We ran r²SCAN + Landauer transport on C solute at an interstitial site of the Σ27 (1 4̄ 1)/(1̄1 4̄ 5) asymmetric boundary in fcc Cu, 35.4° (MLIP stability rank 22/65 (rank 1 most stable), solute coverage 1.23 atoms/nm²) (remark: this method missed its lab check on pure metals' clean boundaries) and found that its specific resistance added to the clean boundary's is 0.116 fΩ m², its specific resistance is 0.283 fΩ m², its mean electron reflection probability is 24.2 % and its Landauer conductance per area is 0.8568 ×10¹⁵ S/m².

When interstitial carbon impurity at an asymmetric coincidence boundary (Σ33, 33.6°) with (2̄ 1̄3 5)/(3̄ 3̄ 2) planes in bcc molybdenum (MLIP stability rank 48/76 (rank 1 most stable), solute coverage 0.72 atoms/nm²) is calculated with r²SCAN + Landauer transport (remark: this method missed its lab check on pure metals' clean boundaries), the specific resistance added to the clean boundary's is 0.078 fΩ m², the specific resistance is 0.916 fΩ m², the mean electron reflection probability (incident from the (-2 -13 5) grain) is 53.0 %, the mean electron reflection probability (incident from the (-3 -3 2) grain) is 52.3 % and the Landauer conductance per area is 0.5748 ×10¹⁵ S/m².

We ran PBEsol + Landauer transport on C_i at the asymmetric 86° GB (8 9̄ 1 5)/(4 3̄ 1̄ 1̄5), hcp Ru (MLIP stability rank 26/84 (rank 1 most stable), solute coverage 0.97 atoms/nm²) (remark: the same calculation in r2SCAN missed its lab check on pure metals' clean boundaries) and found that its specific resistance added to the clean boundary's is -0.012 fΩ m², its specific resistance is 0.804 fΩ m², its mean electron reflection probability (incident from the (8 -9 1 5) grain) is 53.8 %, its mean electron reflection probability (incident from the (4 -3 -1 -15) grain) is 59.7 % and its Landauer conductance per area is 0.7060 ×10¹⁵ S/m².